Calculated properties

CaOF (C2/m)
functional: r2SCAN
shear modulus (Hill average): 44.96 GPa
Young's modulus (Hill average): 116.4 GPa
Poisson's ratio (Hill average): 0.294
longitudinal speed of sound in a polycrystal: 6.964 km/s
transverse speed of sound in a polycrystal: 3.758 km/s

orthorhombic AgCuSb<sub>2</sub>O<sub>4</sub> (Pmn2<sub>1</sub>, #31)
functional: MACE-MPA-0 (machine-learned potential)
remark: doubtful: it relaxed to a cell whose proportions differ from the given one's by over 8%
shear modulus (Hill average): 16.68 GPa
Young's modulus (Hill average): 45.07 GPa
Poisson's ratio (Hill average): 0.351
longitudinal speed of sound in a polycrystal: 3.337 km/s
transverse speed of sound in a polycrystal: 1.598 km/s
elastic Debye temperature: 215.9 K

monoclinic Sb<sub>3</sub>N<sub>5</sub> (C2/c, #15)
functional: PET-MAD-S 1.6 (machine-learned potential)
shear modulus (Hill average): 35.41 GPa
Young's modulus (Hill average): 90.19 GPa
Poisson's ratio (Hill average): 0.274
longitudinal speed of sound in a polycrystal: 4.687 km/s
transverse speed of sound in a polycrystal: 2.617 km/s
elastic Debye temperature: 334.2 K

orthorhombic Hf<sub>3</sub>Mn<sub>5</sub>Zn<sub>2</sub> intermetallic (Amm2, #38)
functional: PET-OMat-S (machine-learned potential)
shear modulus (Hill average): 53.75 GPa
Young's modulus (Hill average): 139.2 GPa
Poisson's ratio (Hill average): 0.295
longitudinal speed of sound in a polycrystal: 4.179 km/s
transverse speed of sound in a polycrystal: 2.255 km/s
elastic Debye temperature: 305.4 K

GeTe3 (P4/mmm)
functional: MACE-MPA-0 (machine-learned potential)
shear modulus (Hill average): 18.74 GPa
Young's modulus (Hill average): 49.30 GPa
elastic constant C11: 70.97 GPa
elastic constant C12: 55.83 GPa
elastic constant C13: 8.17 GPa
elastic constant C33: 114.4 GPa

tetragonal BaLa<sub>4</sub>Y<sub>4</sub> intermetallic (I4/mmm, #139)
functional: PET-OMat-S (machine-learned potential)
shear modulus (Hill average): 11.76 GPa
Young's modulus (Hill average): 30.44 GPa
elastic constant C11: 44.49 GPa
elastic constant C12: 6.91 GPa
elastic constant C13: 21.49 GPa
elastic constant C33: 33.20 GPa

SrIrIn (Pnma)
functional: MACE-MPA-0 (machine-learned potential)
shear modulus (Hill average): 23.98 GPa
Young's modulus (Hill average): 63.97 GPa
Poisson's ratio (Hill average): 0.334
longitudinal speed of sound in a polycrystal: 3.286 km/s
transverse speed of sound in a polycrystal: 1.641 km/s
elastic Debye temperature: 188.6 K

monoclinic Sn<sub>3</sub>S<sub>2</sub>Se (C2/c, #15)
functional: PET-OMAD-S (machine-learned potential)
shear modulus (Hill average): 23.17 GPa
Young's modulus (Hill average): 60.87 GPa
Poisson's ratio (Hill average): 0.314
longitudinal speed of sound in a polycrystal: 3.889 km/s
transverse speed of sound in a polycrystal: 2.027 km/s
elastic Debye temperature: 232.5 K

trigonal Ge<sub>2</sub>SnS<sub>3</sub> (P-3m1, #164)
functional: LDA
shear modulus (Hill average): 47.64 GPa
Young's modulus (Hill average): 116.9 GPa
elastic constant C11: 129.5 GPa
elastic constant C12: 27.94 GPa
elastic constant C13: 53.29 GPa
elastic constant C33: 113.9 GPa

NbRh2Co (P4/mmm)
functional: PET-OMat-S (machine-learned potential)
shear modulus (Hill average): 133.9 GPa
Young's modulus (Hill average): 336.6 GPa
elastic constant C11: 349.5 GPa
elastic constant C12: 167.0 GPa
elastic constant C13: 172.0 GPa
elastic constant C33: 361.0 GPa

trigonal scandium indium selenide (ScInSe<sub>2</sub>) (P-3m1, #164), keeping the ScInTe<sub>2</sub> lattice
functional: PET-MAD-S 1.6 (machine-learned potential)
shear modulus (Hill average): 15.93 GPa
Young's modulus (Hill average): 38.30 GPa
elastic constant C11: 51.37 GPa
elastic constant C12: 9.30 GPa
elastic constant C13: 6.56 GPa
elastic constant C33: 46.08 GPa

monoclinic SnCu<sub>2</sub>SeS<sub>2</sub> (Cc, #9)
functional: r2SCAN
shear modulus (Hill average): 27.85 GPa
Young's modulus (Hill average): 73.82 GPa
Poisson's ratio (Hill average): 0.325
longitudinal speed of sound in a polycrystal: 4.582 km/s
transverse speed of sound in a polycrystal: 2.333 km/s
elastic Debye temperature: 282.0 K

triclinic Cd<sub>2</sub>NiC<sub>10</sub>N<sub>4</sub>O<sub>8</sub>H<sub>14</sub>Cl<sub>4</sub> (P-1, #2)
functional: HSE06
shear modulus (Hill average): 8.12 GPa
Young's modulus (Hill average): 21.06 GPa
largest spin moment on one atom: 1.751 μB
Poisson's ratio (Hill average): 0.297
longitudinal speed of sound in a polycrystal: 3.536 km/s
transverse speed of sound in a polycrystal: 1.901 km/s

tetragonal MnFe<sub>5</sub>Tl<sub>4</sub> intermetallic (P4/mmm, #123)
functional: PET-OMat-S (machine-learned potential)
remark: doubtful: it relaxed to a cell whose proportions differ from the given one's by over 8%
shear modulus (Hill average): 19.42 GPa
Young's modulus (Hill average): 53.04 GPa
elastic constant C11: 100.2 GPa
elastic constant C12: 56.70 GPa
elastic constant C13: 57.77 GPa
elastic constant C33: 66.53 GPa

tetragonal indium copper iron telluride (InCuFe<sub>2</sub>Te<sub>4</sub>) (I-42m, #121)
functional: MACE-MPA-0 (machine-learned potential)
shear modulus (Hill average): 17.30 GPa
Young's modulus (Hill average): 46.11 GPa
Poisson's ratio (Hill average): 0.333
longitudinal speed of sound in a polycrystal: 3.514 km/s
transverse speed of sound in a polycrystal: 1.759 km/s
elastic Debye temperature: 189.7 K

Cu2ZnSnS2Se2 (P1), P1 order with 50% unlike pairs
functional: PET-OMat-S (machine-learned potential)
shear modulus (Hill average): 25.48 GPa
Young's modulus (Hill average): 67.02 GPa
highest zone-centre vibration of the computed cell: 311.5 cm⁻¹
energy relative to the C2 order: 3.968 meV/atom
Poisson's ratio (Hill average): 0.315
longitudinal speed of sound in a polycrystal: 4.338 km/s

monoclinic La<sub>4</sub>Zn<sub>4</sub>InGa<sub>3</sub> intermetallic (Pm, #6)
functional: PET-OMat-S (machine-learned potential)
shear modulus (Hill average): 33.33 GPa
Young's modulus (Hill average): 82.11 GPa
Poisson's ratio (Hill average): 0.232
longitudinal speed of sound in a polycrystal: 3.780 km/s
transverse speed of sound in a polycrystal: 2.233 km/s
elastic Debye temperature: 256.7 K

trigonal strontium tantalum titanium oxide (Sr<sub>3</sub>Ta<sub>2</sub>TiO<sub>9</sub>) (P-3m1, #164)
functional: SevenNet-l3i5 (machine-learned potential)
shear modulus (Hill average): 72.19 GPa
Young's modulus (Hill average): 188.7 GPa
elastic constant C11: 253.8 GPa
elastic constant C12: 109.7 GPa
elastic constant C13: 125.7 GPa
elastic constant C33: 239.3 GPa

tetragonal Nb<sub>2</sub>WMo intermetallic (P4/mmm, #123)
functional: PET-OMat-S (machine-learned potential)
shear modulus (Hill average): 56.46 GPa
Young's modulus (Hill average): 156.0 GPa
elastic constant C11: 336.6 GPa
elastic constant C12: 160.6 GPa
elastic constant C13: 160.9 GPa
elastic constant C33: 338.4 GPa

monoclinic SnHgCu<sub>2</sub>S<sub>3</sub>Se (Cm, #8)
functional: PET-OMAD-S (machine-learned potential)
shear modulus (Hill average): 21.45 GPa
Young's modulus (Hill average): 58.20 GPa
Poisson's ratio (Hill average): 0.357
longitudinal speed of sound in a polycrystal: 4.014 km/s
transverse speed of sound in a polycrystal: 1.894 km/s
elastic Debye temperature: 227.9 K

monoclinic Cd<sub>4</sub>GeSiO<sub>8</sub> (P2/m, #10)
functional: SevenNet-l3i5+D3(BJ) (machine-learned potential)
shear modulus (Hill average): 54.56 GPa
Young's modulus (Hill average): 148.1 GPa
Poisson's ratio (Hill average): 0.357
longitudinal speed of sound in a polycrystal: 5.906 km/s
transverse speed of sound in a polycrystal: 2.786 km/s
elastic Debye temperature: 414.2 K

monoclinic TaCl<sub>3</sub>Br (C2/m, #12)
functional: rVV10
shear modulus (Hill average): 9.80 GPa
Young's modulus (Hill average): 25.40 GPa
Poisson's ratio (Hill average): 0.296

orthorhombic SnZn<sub>2</sub>GeN<sub>4</sub> (Pmn2<sub>1</sub>, #31)
functional: PET-MAD-S 1.6 (machine-learned potential)
shear modulus (Hill average): 84.24 GPa
Young's modulus (Hill average): 215.6 GPa
Poisson's ratio (Hill average): 0.280
longitudinal speed of sound in a polycrystal: 6.582 km/s
transverse speed of sound in a polycrystal: 3.639 km/s
elastic Debye temperature: 522.4 K

Co8Al (I4/mmm)
functional: PET-OMat-S (machine-learned potential)
shear modulus (Hill average): 84.19 GPa
Young's modulus (Hill average): 215.8 GPa
elastic constant C11: 298.1 GPa
elastic constant C12: 70.07 GPa
elastic constant C13: 129.3 GPa
elastic constant C33: 230.5 GPa

monoclinic niobium vanadium silicide (Nb<sub>2</sub>V<sub>2</sub>Si<sub>3</sub>) (C2/m, #12)
functional: MACE-MPA-0 (machine-learned potential)
shear modulus (Hill average): 64.38 GPa
Young's modulus (Hill average): 169.6 GPa
Poisson's ratio (Hill average): 0.317
longitudinal speed of sound in a polycrystal: 6.256 km/s
transverse speed of sound in a polycrystal: 3.238 km/s
elastic Debye temperature: 443.9 K

Ru2In3Pb (Pmma)
functional: MACE-MPA-0 (machine-learned potential)
shear modulus (Hill average): 37.87 GPa
Young's modulus (Hill average): 99.21 GPa
highest zone-centre vibration of the computed cell: 193.0 cm⁻¹
energy relative to the Fmmm order: -1.417 meV/atom
Poisson's ratio (Hill average): 0.310
longitudinal speed of sound in a polycrystal: 3.839 km/s

triclinic C<sub>7</sub>H<sub>6</sub>IN<sub>3</sub>O<sub>4</sub>S<sub>2</sub> (P1, #1)
functional: rVV10
shear modulus (Hill average): 9.55 GPa
Young's modulus (Hill average): 24.83 GPa
Poisson's ratio (Hill average): 0.300

tetragonal tantalum titanium nitride (TaTiN) (P4/nmm, #129)
functional: PET-OMat-S (machine-learned potential)
shear modulus (Hill average): 92.92 GPa
Young's modulus (Hill average): 241.5 GPa
elastic constant C11: 297.6 GPa
elastic constant C12: 140.7 GPa
elastic constant C13: 167.1 GPa
elastic constant C33: 264.2 GPa

monoclinic hafnium titanium silicide (Hf<sub>2</sub>Ti<sub>2</sub>Si<sub>3</sub>) (C2/m, #12)
functional: MACE-MPA-0 (machine-learned potential)
shear modulus (Hill average): 67.52 GPa
Young's modulus (Hill average): 174.8 GPa
Poisson's ratio (Hill average): 0.294
longitudinal speed of sound in a polycrystal: 5.479 km/s
transverse speed of sound in a polycrystal: 2.959 km/s
elastic Debye temperature: 386.1 K

orthorhombic WCuAl intermetallic (Imma, #74)
functional: EAM (force field)
shear modulus (Hill average): 59.33 GPa
Young's modulus (Hill average): 159.6 GPa
Poisson's ratio (Hill average): 0.345
longitudinal speed of sound in a polycrystal: 4.907 km/s
transverse speed of sound in a polycrystal: 2.389 km/s
elastic Debye temperature: 326.9 K

γ-CuI
functional: PET-MAD-S 1.6 (machine-learned potential)
shear modulus (Hill average): 15.81 GPa
Young's modulus (Hill average): 42.56 GPa
elastic constant C11: 57.39 GPa
elastic constant C12: 40.48 GPa
elastic constant C44: 24.00 GPa
Poisson's ratio (Hill average): 0.346
measured: C11 45.1 GPa (sphalerite), C12 30.7 GPa (sphalerite), C44 18.2 GPa (sphalerite)

rhombohedral cesium iron fluoride (CsFeF<sub>6</sub>) (R-3, #148)
functional: PET-OMat-S (machine-learned potential)
shear modulus (Hill average): 5.58 GPa
Young's modulus (Hill average): 14.55 GPa
elastic constant C11: 25.56 GPa
elastic constant C12: 6.08 GPa
elastic constant C13: 5.83 GPa
elastic constant C33: 24.83 GPa